Relaxed structures from a DFT study of the etch step (*Ge)2(*GeH)Ge• + CF3I(g) → (*Ge)2(*GeH)GeI + CF3(g) (the dangling bond taking I from CF3I) on Ge(100)-(2×1), with one H on each dimer atom

They can include metastable forms, forms that only their symmetry keeps from distorting, and reference structures, such as a clean host or a free molecule. Many lattices were held, and may come from another functional. Learned potentials proposed many of the starting structures, and made any amorphous part.

A slab (1 C, 3 F, 56 Ge, 23 H and 1 I atoms, net moment 1 μB), relaxed in r2SCAN+rVV10 with the first 32 atoms held:
84
Lattice="11.3135 0 0 0 11.3135 0 0 0 30" pbc="T T F"
H 3.677 0.849 6.007
H 9.331 0.846 6
H 4.808 1.98 6.007
H 10.467 1.982 6
H 0.846 3.674 6
H 6.505 3.677 6.007
H 1.982 4.811 6
H 7.637 4.808 6.007
H 3.674 6.503 6
H 9.334 6.505 6.007
H 4.811 7.639 6
H 10.465 7.637 6.007
H 0.849 9.334 6.007
H 6.503 9.331 6
H 1.98 10.465 6.007
H 7.639 10.467 6
Ge 2.828 0 6.937
Ge 8.485 0 6.937
Ge 0 2.828 6.937
Ge 5.657 2.828 6.937
Ge 2.828 5.657 6.937
Ge 8.485 5.657 6.937
Ge 0 8.485 6.937
Ge 5.657 8.485 6.937
Ge 1.414 1.414 8.352
Ge 7.071 1.414 8.352
Ge 4.243 4.243 8.352
Ge 9.899 4.243 8.352
Ge 1.414 7.071 8.352
Ge 7.071 7.071 8.352
Ge 4.243 9.899 8.352
Ge 9.899 9.899 8.352
Ge 11.293 0.021 9.766
Ge 8.513 2.8 9.763
Ge 2.803 2.855 9.764
Ge 0.019 5.636 9.76
Ge 5.635 5.678 9.763
Ge 2.851 8.463 9.764
Ge 8.46 8.511 9.764
Ge 5.677 11.294 9.76
Ge 4.239 1.414 11.092
Ge 7.075 4.24 11.088
Ge 9.901 7.075 11.093
Ge 1.415 9.899 11.099
Ge 9.902 1.412 11.271
Ge 1.406 4.245 11.263
Ge 4.242 7.071 11.264
Ge 7.07 9.908 11.263
Ge 2.828 0.002 12.466
Ge 5.662 2.825 12.456
Ge 8.489 5.653 12.457
Ge -0.001 8.485 12.469
Ge 8.485 0 12.737
Ge -0.001 2.83 12.737
Ge 2.814 5.666 12.723
Ge 5.648 8.5 12.722
Ge 1.496 1.334 14.029
Ge 6.986 1.495 14.033
Ge 4.295 4.148 13.999
Ge 9.819 4.33 14.034
Ge 7.167 7.022 13.999
Ge 1.33 7.155 14.036
Ge 9.981 9.818 14.031
Ge 4.158 9.986 14.032
Ge 6.186 5.131 15.207
Ge 5.124 0.532 15.3
Ge 3.355 2.3 15.299
Ge 7.962 3.353 15.299
Ge 10.783 6.189 15.303
Ge 9.016 7.959 15.3
Ge 2.302 9.014 15.297
Ge 0.533 10.783 15.293
H 5.509 0.15 16.747
H 2.973 2.704 16.739
H 8.606 8.339 16.739
H 2.689 8.637 16.742
H 0.152 11.163 16.743
H 8.297 3.017 16.769
H 11.159 5.802 16.751
I 5.423 5.873 17.547
F 2.071 7.096 19.113
F 3.527 8.662 19.53
C 3.29 7.361 19.554
F 3.474 6.865 20.765

A slab (1 C, 3 F, 56 Ge, 23 H and 1 I atoms, net moment 1 μB), relaxed in r2SCAN+rVV10 with the first 32 atoms held:
84
Lattice="11.3135 0 0 0 11.3135 0 0 0 30" pbc="T T F"
H 3.677 0.849 6.007
H 9.331 0.846 6
H 4.808 1.98 6.007
H 10.467 1.982 6
H 0.846 3.674 6
H 6.505 3.677 6.007
H 1.982 4.811 6
H 7.637 4.808 6.007
H 3.674 6.503 6
H 9.334 6.505 6.007
H 4.811 7.639 6
H 10.465 7.637 6.007
H 0.849 9.334 6.007
H 6.503 9.331 6
H 1.98 10.465 6.007
H 7.639 10.467 6
Ge 2.828 0 6.937
Ge 8.485 0 6.937
Ge 0 2.828 6.937
Ge 5.657 2.828 6.937
Ge 2.828 5.657 6.937
Ge 8.485 5.657 6.937
Ge 0 8.485 6.937
Ge 5.657 8.485 6.937
Ge 1.414 1.414 8.352
Ge 7.071 1.414 8.352
Ge 4.243 4.243 8.352
Ge 9.899 4.243 8.352
Ge 1.414 7.071 8.352
Ge 7.071 7.071 8.352
Ge 4.243 9.899 8.352
Ge 9.899 9.899 8.352
Ge 11.293 0.02 9.765
Ge 8.514 2.8 9.761
Ge 2.803 2.854 9.765
Ge 0.018 5.636 9.762
Ge 5.635 5.678 9.763
Ge 2.852 8.462 9.763
Ge 8.46 8.509 9.766
Ge 5.677 11.293 9.76
Ge 4.238 1.411 11.093
Ge 7.076 4.24 11.088
Ge 9.902 7.076 11.098
Ge 1.416 9.897 11.096
Ge 9.902 1.411 11.268
Ge 1.407 4.245 11.262
Ge 4.243 7.07 11.263
Ge 7.068 9.905 11.261
Ge 2.826 0 12.466
Ge 5.673 2.817 12.454
Ge 8.491 5.645 12.463
Ge 0.003 8.486 12.47
Ge 0.001 2.829 12.732
Ge 2.816 5.666 12.724
Ge 5.647 8.497 12.723
Ge 8.486 11.31 12.731
Ge 1.497 1.337 14.026
Ge 6.992 1.487 14.035
Ge 4.306 4.151 13.99
Ge 9.825 4.324 14.039
Ge 7.16 7.016 14.004
Ge 1.332 7.157 14.039
Ge 9.98 9.819 14.027
Ge 4.156 9.983 14.031
Ge 6.185 5.125 15.212
Ge 5.125 0.528 15.297
Ge 3.362 2.302 15.288
Ge 7.967 3.345 15.302
Ge 10.783 6.191 15.304
Ge 9.014 7.959 15.296
Ge 2.294 9.024 15.3
Ge 0.526 10.791 15.289
H 5.504 0.147 16.746
H 2.985 2.711 16.728
H 8.614 8.34 16.738
H 0.141 11.175 16.737
H 8.317 2.992 16.765
H 11.161 5.81 16.753
H 2.67 8.66 16.751
I 5.011 6.161 17.55
F 2.431 6.979 19.04
C 3.728 7.137 19.298
F 3.997 8.438 19.382
F 4.014 6.555 20.458

A slab (1 C, 3 F, 56 Ge, 23 H and 1 I atoms, net moment 1 μB), relaxed in r2SCAN+rVV10 with the first 32 atoms held:
84
Lattice="11.3135 0 0 0 11.3135 0 0 0 30" pbc="T T F"
H 3.677 0.849 6.007
H 9.331 0.846 6
H 4.808 1.98 6.007
H 10.467 1.982 6
H 0.846 3.674 6
H 6.505 3.677 6.007
H 1.982 4.811 6
H 7.637 4.808 6.007
H 3.674 6.503 6
H 9.334 6.505 6.007
H 4.811 7.639 6
H 10.465 7.637 6.007
H 0.849 9.334 6.007
H 6.503 9.331 6
H 1.98 10.465 6.007
H 7.639 10.467 6
Ge 2.828 0 6.937
Ge 8.485 0 6.937
Ge 0 2.828 6.937
Ge 5.657 2.828 6.937
Ge 2.828 5.657 6.937
Ge 8.485 5.657 6.937
Ge 0 8.485 6.937
Ge 5.657 8.485 6.937
Ge 1.414 1.414 8.352
Ge 7.071 1.414 8.352
Ge 4.243 4.243 8.352
Ge 9.899 4.243 8.352
Ge 1.414 7.071 8.352
Ge 7.071 7.071 8.352
Ge 4.243 9.899 8.352
Ge 9.899 9.899 8.352
Ge 11.293 0.021 9.765
Ge 8.513 2.8 9.762
Ge 2.802 2.855 9.764
Ge 0.018 5.637 9.761
Ge 5.635 5.679 9.762
Ge 2.851 8.463 9.764
Ge 8.458 8.511 9.763
Ge 5.676 11.295 9.761
Ge 4.236 1.412 11.094
Ge 7.073 4.239 11.088
Ge 9.901 7.078 11.092
Ge 1.415 9.899 11.098
Ge 9.902 1.411 11.269
Ge 1.406 4.244 11.262
Ge 4.242 7.071 11.263
Ge 7.069 9.907 11.262
Ge 2.826 0 12.469
Ge 5.663 2.821 12.457
Ge 8.491 5.651 12.455
Ge 0 8.487 12.468
Ge 0.002 2.827 12.734
Ge 2.814 5.666 12.722
Ge 5.646 8.499 12.722
Ge 8.485 11.311 12.734
Ge 1.496 1.333 14.032
Ge 6.987 1.489 14.033
Ge 4.291 4.145 13.998
Ge 9.824 4.326 14.03
Ge 7.169 7.022 13.997
Ge 1.331 7.157 14.034
Ge 9.982 9.818 14.031
Ge 4.156 9.983 14.035
Ge 6.191 5.124 15.194
Ge 5.125 0.529 15.301
Ge 3.356 2.297 15.301
Ge 7.964 3.35 15.289
Ge 10.785 6.187 15.299
Ge 9.02 7.956 15.298
Ge 2.3 9.013 15.303
Ge 0.53 10.783 15.296
H 5.506 0.145 16.749
H 2.978 2.702 16.742
H 11.163 5.799 16.746
H 8.617 8.337 16.739
H 2.685 8.628 16.749
H 0.143 11.168 16.743
H 8.283 3.028 16.766
I 5.504 5.815 17.586
C 4.843 6.599 20.363
F 3.627 7.118 20.377
F 5.739 7.483 20.766
F 4.898 5.502 21.096

A slab (1 C, 3 F, 56 Ge, 23 H and 1 I atoms, net moment 1 μB), relaxed in r2SCAN+rVV10 with the first 32 atoms held:
84
Lattice="11.3135 0 0 0 11.3135 0 0 0 30" pbc="T T F"
H 3.677 0.849 6.007
H 9.331 0.846 6
H 4.808 1.98 6.007
H 10.467 1.982 6
H 0.846 3.674 6
H 6.505 3.677 6.007
H 1.982 4.811 6
H 7.637 4.808 6.007
H 3.674 6.503 6
H 9.334 6.505 6.007
H 4.811 7.639 6
H 10.465 7.637 6.007
H 0.849 9.334 6.007
H 6.503 9.331 6
H 1.98 10.465 6.007
H 7.639 10.467 6
Ge 2.828 0 6.937
Ge 8.485 0 6.937
Ge 0 2.828 6.937
Ge 5.657 2.828 6.937
Ge 2.828 5.657 6.937
Ge 8.485 5.657 6.937
Ge 0 8.485 6.937
Ge 5.657 8.485 6.937
Ge 1.414 1.414 8.352
Ge 7.071 1.414 8.352
Ge 4.243 4.243 8.352
Ge 9.899 4.243 8.352
Ge 1.414 7.071 8.352
Ge 7.071 7.071 8.352
Ge 4.243 9.899 8.352
Ge 9.899 9.899 8.352
Ge 11.292 0.022 9.763
Ge 8.508 2.806 9.766
Ge 2.808 2.851 9.765
Ge 0.021 5.637 9.761
Ge 5.635 5.679 9.766
Ge 2.853 8.46 9.764
Ge 8.46 8.507 9.764
Ge 5.677 11.292 9.761
Ge 4.245 1.415 11.097
Ge 7.071 4.244 11.098
Ge 9.897 7.071 11.094
Ge 1.417 9.899 11.092
Ge 9.901 1.414 11.264
Ge 1.417 4.248 11.259
Ge 4.244 7.071 11.268
Ge 7.063 9.895 11.26
Ge 5.664 2.83 12.471
Ge 8.485 5.652 12.469
Ge 0.001 8.484 12.456
Ge 2.831 11.312 12.461
Ge 0.006 2.836 12.721
Ge 2.828 5.661 12.733
Ge 5.653 8.485 12.738
Ge 8.476 11.309 12.718
Ge 1.498 1.343 14.01
Ge 6.994 1.486 14.027
Ge 4.328 4.176 14.033
Ge 9.828 4.321 14.025
Ge 7.139 6.983 14.033
Ge 1.331 7.159 14.028
Ge 9.974 9.82 14.006
Ge 4.156 9.981 14.034
Ge 5.123 0.534 15.29
Ge 3.357 2.306 15.282
Ge 7.975 3.34 15.283
Ge 6.198 5.117 15.319
Ge 10.785 6.189 15.289
Ge 9.014 7.958 15.273
Ge 2.269 9.042 15.282
Ge 0.509 10.806 15.265
H 5.503 0.158 16.743
H 2.97 2.682 16.731
H 8.371 2.945 16.725
H 11.163 5.818 16.742
H 8.644 8.358 16.725
H 0.127 11.183 16.716
H 2.606 8.707 16.751
F 3.404 6.076 17.151
I 5.584 7.901 17.816
C 3.98 6.521 18.27
F 4.452 5.474 18.942
F 3.051 7.118 19.011

A slab (1 C, 3 F, 56 Ge, 23 H and 1 I atoms, net moment 1 μB), relaxed in r2SCAN+rVV10 with the first 32 atoms held:
84
Lattice="11.3135 0 0 0 11.3135 0 0 0 30" pbc="T T F"
H 3.677 0.849 6.007
H 9.331 0.846 6
H 4.808 1.98 6.007
H 10.467 1.982 6
H 0.846 3.674 6
H 6.505 3.677 6.007
H 1.982 4.811 6
H 7.637 4.808 6.007
H 3.674 6.503 6
H 9.334 6.505 6.007
H 4.811 7.639 6
H 10.465 7.637 6.007
H 0.849 9.334 6.007
H 6.503 9.331 6
H 1.98 10.465 6.007
H 7.639 10.467 6
Ge 2.828 0 6.937
Ge 8.485 0 6.937
Ge 0 2.828 6.937
Ge 5.657 2.828 6.937
Ge 2.828 5.657 6.937
Ge 8.485 5.657 6.937
Ge 0 8.485 6.937
Ge 5.657 8.485 6.937
Ge 1.414 1.414 8.352
Ge 7.071 1.414 8.352
Ge 4.243 4.243 8.352
Ge 9.899 4.243 8.352
Ge 1.414 7.071 8.352
Ge 7.071 7.071 8.352
Ge 4.243 9.899 8.352
Ge 9.899 9.899 8.352
Ge 11.293 0.021 9.766
Ge 8.513 2.8 9.763
Ge 2.803 2.854 9.766
Ge 0.019 5.637 9.761
Ge 5.635 5.679 9.762
Ge 2.851 8.463 9.764
Ge 8.459 8.51 9.766
Ge 5.676 11.295 9.761
Ge 4.237 1.411 11.095
Ge 7.074 4.24 11.087
Ge 9.902 7.076 11.095
Ge 1.415 9.898 11.099
Ge 9.902 1.412 11.269
Ge 1.406 4.245 11.263
Ge 4.242 7.071 11.263
Ge 7.068 9.908 11.263
Ge 2.826 0 12.47
Ge 5.663 2.823 12.456
Ge 8.491 5.65 12.456
Ge 0 8.487 12.47
Ge 8.484 0 12.735
Ge -0.001 2.829 12.736
Ge 2.813 5.668 12.724
Ge 5.646 8.5 12.724
Ge 1.494 1.334 14.031
Ge 6.986 1.493 14.034
Ge 4.291 4.146 13.997
Ge 9.821 4.327 14.035
Ge 7.168 7.021 13.996
Ge 1.33 7.158 14.038
Ge 9.979 9.818 14.031
Ge 4.155 9.983 14.038
Ge 6.187 5.126 15.197
Ge 5.125 0.53 15.302
Ge 3.355 2.297 15.3
Ge 7.962 3.352 15.297
Ge 10.783 6.189 15.302
Ge 9.015 7.958 15.301
Ge 2.298 9.015 15.309
Ge 0.528 10.785 15.297
H 5.511 0.151 16.75
H 2.977 2.701 16.742
H 11.161 5.803 16.75
H 8.611 8.337 16.742
H 0.138 11.175 16.741
H 8.291 3.022 16.769
H 2.679 8.635 16.756
I 5.453 5.872 17.556
F 3.28 7.917 19.637
C 4.271 7.132 20.025
F 5.222 7.829 20.62
F 3.83 6.163 20.806
